C32H20Br4N6NiS4 (P-1) / r²SCAN+rVV10 / average Bader volume of Ni 13.8 Å^3 / average Bader volume of C 10.2 Å^3 / average Bader volume of N 18.3 Å^3 / average Bader volume of H 5.9 Å^3 / average Bader volume of S 25.9 Å^3 / average Bader volume of Br 35.2 Å^3
CoNpF6 (R-3m) / r²SCAN+U / average Bader volume of Co 9.1 Å^3 / average Bader volume of Np 17.1 Å^3 / average Bader volume of F 16.8 Å^3
Sc4ON3 (Pm-3m) / r²SCAN / average Bader volume of Sc 8.8 Å^3 / average Bader volume of O 12.2 Å^3 / average Bader volume of N 14.1 Å^3
NiIrP (F-43m) / r²SCAN / average Bader volume of Ni 10.3 Å^3 / average Bader volume of Ir 17.4 Å^3 / average Bader volume of P 11.4 Å^3
Ni8Ga2B (Immm) / r²SCAN / average Bader volume of Ni 11.0 Å^3 / average Bader volume of Ga 11.1 Å^3 / average Bader volume of B 7.3 Å^3
RuIr2Ga3 (Cmmm) / r²SCAN / average Bader volume of Ru 15.8 Å^3 / average Bader volume of Ir 18.1 Å^3 / average Bader volume of Ga 10.0 Å^3
NaLiHgSe2 (C2/m) / r²SCAN+rVV10 / average Bader volume of Na 10.2 Å^3 / average Bader volume of Li 3.8 Å^3 / average Bader volume of Hg 29.1 Å^3 / average Bader volume of Se 39.1 Å^3
Ti4Co2Ni3 (C2/m) / r²SCAN / average Bader volume of Ti 10.0 Å^3 / average Bader volume of Co 15.7 Å^3 / average Bader volume of Ni 15.1 Å^3
SrNiRhGe2 (I-4m2) / r²SCAN / average Bader volume of Sr 17.8 Å^3 / average Bader volume of Ni 14.8 Å^3 / average Bader volume of Rh 20.1 Å^3 / average Bader volume of Ge 19.9 Å^3
Y2Au2Ga3 (C2/m) / r²SCAN / average Bader volume of Y 15.9 Å^3 / average Bader volume of Au 26.4 Å^3 / average Bader volume of Ga 18.2 Å^3
TiFeRhIn (F-43m) / r²SCAN / average Bader volume of Ti 10.2 Å^3 / average Bader volume of Fe 14.3 Å^3 / average Bader volume of Rh 19.8 Å^3 / average Bader volume of In 16.3 Å^3
CaLa3Y3 (P-1) / r²SCAN / average Bader volume of Ca 19.3 Å^3 / average Bader volume of La 42.1 Å^3 / average Bader volume of Y 36.9 Å^3
C15H10ClFO3S (P-1) / r²SCAN+rVV10 / average Bader volume of C 10.1 Å^3 / average Bader volume of H 6.1 Å^3 / average Bader volume of O 16.6 Å^3 / average Bader volume of S 6.7 Å^3 / average Bader volume of Cl 31.1 Å^3 / average Bader volume of F 16.2 Å^3
WFe4Pt (F-43m) / r²SCAN / average Bader volume of W 15.4 Å^3 / average Bader volume of Fe 10.5 Å^3 / average Bader volume of Pt 18.5 Å^3
HoMoC2 (Pnma) / r²SCAN / average Bader volume of Ho 13.4 Å^3 / average Bader volume of Mo 12.5 Å^3 / average Bader volume of C 12.7 Å^3
ordered Hf0.5Ti2.5C2 (C2/m) / r²SCAN / average Bader volume of Hf 10.6 Å^3 / average Bader volume of Ti 12.1 Å^3 / average Bader volume of C 13.9 Å^3